{"compound": "fluorinated α-Al2O3(0001), with 15.3 bridging F per nm²", "system": "band of the Al-F stretch of F bonded to two Al (mixed with the skeletal bend at Al bonded to three F and three O; motion of the slab's own bonds; 20 modes per cell), cell area 1.4 nm²", "method": "DFT (PBEsol)", "average length of the bonds undergoing the stretching vibration [Å]": 1.765}
{"compound": "amorphous 2:1:1 indium-gallium-zinc oxide", "system": "In atom (bonded to 5 O; to 6 O without the defect; 2.23 Å from the defect) at an O vacancy (charge +2; the missing O was bonded to 2 In and 2 Ga; nearest metals In at 2.2 Å, In at 2.5 Å, Ga at 2.5 Å, Ga at 2.6 Å and In at 3.0 Å)", "method": "LAK on r2SCAN geometries", "remark": "such values missed their lab check, which had only other elements; a learned potential made the glass; includes a lasting rearrangement of the glass", "¹¹⁵In quadrupolar coupling constant C_Q [MHz]": 255}
{"compound": "gas-phase dissociation Ru(allyl)2(cod) → Ru(allyl)2 + cod", "system": "cod: 1,5-cyclooctadiene", "method": "PBE0-D3(BJ)//ωB97X-D3(BJ)", "remark": "not checked against measurements; a ground state's spin is unsure", "bond cleavage energy at 0 K [eV]": 2.35}
{"compound": "the gas-phase dissociative electron attachment e⁻ + TMDSO → (CH3)2SiHOSi(CH3)2 + H⁻", "system": "parent molecule: 1,1,3,3-tetramethyldisiloxane", "method": "PBE0-D3(BJ)//ωB97X-D3(BJ)", "remark": "not checked against measurements", "E_th (thermochemical, 0 K) [eV]": 3.22}
{"compound": "NH adlayer on Al-terminated Al3Ti(110)", "system": "surface cell area 1.4 nm²", "method": "r2SCAN+rVV10//rev-vdW-DF2", "remark": "not checked against measurements", "E_f per adsorbate at 0.7 nm⁻² (average, referenced to NH3(g) and H2(g)) [eV]": -1.08, "E_f per adsorbate at 2.1 nm⁻² (average, referenced to NH3(g) and H2(g)) [eV]": -1.13, "E_f per adsorbate at 4.3 nm⁻² (average, referenced to NH3(g) and H2(g)) [eV]": -1.03, "E_f per adsorbate at 12.9 nm⁻² (average, referenced to NH3(g) and H2(g)) [eV]": -0.87}
{"compound": "the aqueous half-reaction [RuOF4(HF)] + 2 e⁻ ⇌ [RuF5(OH)]²⁻", "method": "PBE0-D3(BJ)/SMD//B3LYP-D4 with no outer waters and a literature proton hydration energy", "remark": "the same calculation in ωB97M-V/SMD missed its lab check; the method's mean absolute error on like measurements is 0.38 V", "E°_red (vs. SHE) [V]": 2.01}
{"compound": "Ti2N (dititanium nitride)", "space_group": "No. 136", "system": "H trapped at a vacancy of Ti, H coordinated by 3 Ti and 1 N", "method": "DFT (r2SCAN)", "H Bader charge [e]": -0.66, "QTAIM atomic basin volume of H [Å3]": 7.0}
{"compound": "hexagonal boron nitride", "system": "interstitial H atom, at the measured lattice, charge 0, spin 1/2, about C3v symmetry, nucleus: N with 3 B at 1.45 Å, 3.26 Å from the atom with the most spin, mean of 3 alike", "method": "r2SCAN on HSE06 geometries", "remark": "this charge is never the stable one; in a test radical the isotropic part was over 25% off the all-electron value", "isotropic ¹⁴N hfcc [MHz]": 0.74, "¹⁴N anisotropic hyperfine constant b (A∥ = a + 2b) [MHz]": 0.66}
{"compound": "amorphous InGaZnO4", "system": "O atom (bonded to 2 In and 1 Ga; to 3 In and 1 Ga without the defect; 3.70 Å from the defect) at an O vacancy (charge +2; the missing O was bonded to 3 In and 1 Ga; nearest metals In at 2.2 Å, Ga at 2.4 Å, In at 2.4 Å, In at 2.6 Å and Ga at 3.4 Å)", "method": "DFT (r2SCAN)", "remark": "not checked against measurements; a learned potential made the glass; without the cell's charged background, about 0.2 eV higher per unit of positive charge; with the core hole its sign may differ", "O 1s binding energy shift in the initial-state approximation, relative to the O mean in the pristine film [eV]": -0.10, "initial-state oxygen 1s core-electron binding energy minus that of the same atom without the defect [eV]": -0.55}
{"compound": "the gas-phase dissociative electron attachment e⁻ + LuI → Lu + I⁻", "method": "r2SCAN-D4//ωB97X-D3(BJ)", "remark": "not checked against measurements; an atom's spin-orbit lowering may be too small", "E_th (thermochemical, 0 K) [eV]": 0.84}
{"compound": "GB diffusion of Cu in the Σ5 (210)[001] symmetric tilt GB of fcc Al", "method": "DFT (r2SCAN)", "remark": "this method missed its lab check", "energy of substitutional Cu relative to the lowest-energy Cu configuration there [eV]": 0.28, "energy of the Cu_Al–V_Al pair relative to the most stable Cu state there [eV]": 0.64, "relative energy of the Cu interstitial or interstitialcy, referenced to the most stable Cu state there [eV]": 0.00}
{"compound": "H-passivated Si(001)-2×1, except at the reaction site, with a single C atom in the closest non-bonded top-layer site of the same type", "system": "reaction Cl* + H* → HCl(g) (recombinative desorption) at the two atoms of one dimer (Si-Cl and Si-H), 2.36 nm² surface cell", "method": "HSE06-D3(BJ)//r2SCAN+rVV10 with a ωB97M-V cluster correction", "remark": "not checked against measurements", "overall reaction energy, products separated [eV]": 3.10, "E_rxn, adsorbed final state, no desorption [eV]": 2.85, "energy of desorption of the gaseous product [eV]": 0.25}
{"compound": "amorphous HfO2 with 6.7×10¹⁴ OH/cm²", "system": "reaction [C2H3O2]* + HfCp2Me2 → Me* + [C2H3O2]Hf(C5H5)2Me* (HfCp2Me2 = bis(cyclopentadienyl)dimethylhafnium) at a full inhibitor layer of acetic acid (bound by AcOH + OH* → C2H3O2* + H2O; 6.7 per nm²), less one molecule per cell,, 1.19 nm² supercell", "method": "r2SCAN+rVV10", "remark": "not checked against measurements; one patch of a glass that a learned potential made", "ΔE_rxn (separated reactants → adsorbed products) [eV]": 0.53}
{"compound": "homogeneous gas reaction HfF4 + H → HfF3 + HF (abstraction by H)", "method": "ωB97X-D3(BJ)", "activation entropy at 298 K and 1 bar relative to the separated reactants on the doublet surface [J/(mol K)]": -78.7, "ΔZPE‡ (doublet, relative to separated reactants) [kJ/mol]": 10.5}
{"compound": "hydroxylated wurtzite ZnO(0001) (5.6 bridging OH/nm²)", "system": "C atom (in C6H6N; bonded to N and 2 C) of the adsorbed product of the step OH* + aniline → NHPh* + H2O, surface coverage 0.92 nm⁻²", "method": "r2SCAN on r2SCAN+rVV10 geometries", "remark": "the slab has an unscreened polarization field; the product may have lower forms", "C Bader charge (ground state) [e]": 0.50, "Bader charge on C in the core-hole state, including the charge of the hole [e]": -0.79, "change in adsorbate Bader electron population from the ground state to the core-hole state (overestimates electron transfer)": 0.17}
{"compound": "clean (100) surface of TiN", "system": "reaction MoF6 → MoF5* + F* at a full inhibitor layer of aniline (bound by aniline → C6H6N* + ½ H2; 4.5 per nm²), 1.78 nm² supercell", "method": "r2SCAN+rVV10", "remark": "not checked against measurements; the top may be a constrained point on the way into the layer", "transition-state energy relative to the separated reactants [eV]": 0.30, "inhibitor-induced shift in transition-state energy (inhibited minus uninhibited surface, each at its best site) [eV]": 4.87}
{"compound": "cubic aluminium phosphide", "system": "interstitial H atom, q = +1, without phonon-carrier scattering", "method": "r2SCAN + T-matrix and Boltzmann transport", "remark": "this method missed its lab check on dopants that give free carriers; the defect's scattering is probably a little low; rough, as an atom is too loosely held to be harmonic", "κ_lat(300 K) at a defect concentration of 1×10¹⁷ cm⁻³ [W/m·K]": 105, "k_L (300 K, defect conc. 1e18 cm⁻³) [W/m·K]": 98.6, "phonon thermal conductivity at 300 K and a defect density of 1 × 10¹⁹ cm⁻³ [W/m·K]": 79.0, "lattice thermal conductivity at 300 K for a defect concentration of 1 × 10²⁰ cm⁻³ [W/m·K]": 39.4, "κ_ph (T = 300 K, n_def = 1 × 10²¹ cm⁻³) [W/m·K]": 9.75}
{"compound": "gaseous GeH(CF3)", "system": "name: hydrido(trifluoromethyl)germanium", "method": "ωB97M-V//ωB97X-D3(BJ)", "lowest-energy spin multiplicity": 1}
{"compound": "alpha-quartz silicon dioxide", "system": "Pd-for-Si substitution, total magnetization (μB): 0 for q = -2, 1 for q = -3", "method": "HISS", "remark": "a lower electronic state was found; an unsure charge correction; a lower state was found; such values missed their lab check", "lattice relaxation energy in charge state -2, starting from the relaxed structure of charge state -3 [eV]": 1.88, "lattice relaxation energy in charge state -3, starting from the relaxed structure of charge state -2 [eV]": 1.84}
{"compound": "gallium-doped Hf0.5Zr0.5O2 in the polar Pca2_1 phase, Ga on 6.25% of cation sites with compensating V_O on 1.56% of O sites", "system": "film orientation (001), biaxial strain -3%, alloy model: one Hf15Zr15Ga2O63 SQS, domain state: single, tensor axes: 1 = long axis, 3 = P direction from the fluorite reference", "method": "DFT (PBEsol)", "remark": "not checked against measurements", "elastic constant C44 [GPa]": 74, "elastic constant C55 [GPa]": 80, "elastic constant C66 [GPa]": 128}
{"compound": "hydroxylated monoclinic ZrO2(-111), with 4.5 bridging OH per nm²", "system": "reaction C5H7O2* + H2O → Hacac + OH* at a full inhibitor layer of acetylacetone (enol) (bound by Hacac + OH* → C5H7O2* + H2O; 3.0 per nm²), 1.33 nm² cell, gas at 10 Pa", "method": "transition-state theory on r2SCAN+rVV10", "remark": "this method missed its lab check on layers' densities and losses; an upper limit; the loss may only thin the layer", "log10 of the site-normalized net reaction rate in s⁻¹ at 150 °C, with competing channels neglected": -8.4, "log10 of the site-normalized net reaction rate in s⁻¹ at 250 °C, with competing channels neglected": -6.8, "log10 of the site-normalized net reaction rate in s⁻¹ at 350 °C, with competing channels neglected": -5.7, "log10 of the site-normalized net reaction rate in s⁻¹ at 450 °C, with competing channels neglected": -4.8}
{"compound": "reaction cod* → cyclo[CCH2CH2CHCHCH2CH2CH]* + H* on Rh(211)", "system": "cod: 1,5-cyclooctadiene", "method": "harmonic transition-state theory on r2SCAN+rVV10//rev-vdW-DF2", "remark": "the same calculation in rev-vdW-DF2 missed its lab check on barriers; the slab's lower magnetic state isn't used", "log10 of the forward rate coefficient in s⁻¹ at 200 °C": 9.8, "log10 of the forward rate coefficient in s⁻¹ at 300 °C": 10.3, "log10 of the forward rate coefficient in s⁻¹ at 400 °C": 10.6, "log10 of the reverse rate constant in s⁻¹ at 300 °C, per site at unit coverages": 6.2, "log10 of the reactive uptake coefficient per gas-surface collision at T = 300 °C": 0.0}
{"compound": "rutile stannic oxide", "space_group": "No. 136", "system": "N-for-O substitution", "method": "hybrid DFT (HSE06)", "remark": "not checked against measurements", "FWHM at 300 K of the luminescence from hole capture by a centre of charge -1 [eV]": 0.64}
{"compound": "regular Si-Si bond with added H and OH near the interface of SiO2 on Si(001) (model 2)", "system": "1.9 Å on the silicon side of interface no. 1", "method": "hybrid DFT (HSE06)", "remark": "one site in one model; shallow levels aren't counted; a lower structure may be missing", "single stable charge state over the full range of E_F in the Si gap [e]": 0.00}